First-principles data

HSE06 gives Au2 Cl8 Cs1 K1 in C2, monoclinic (SL with (m, n) = (1, 1)) an avg. distance from K to its 10 NNs of 3.541 Å and an avg. distance from Cs to its 10 NNs of 3.677 Å.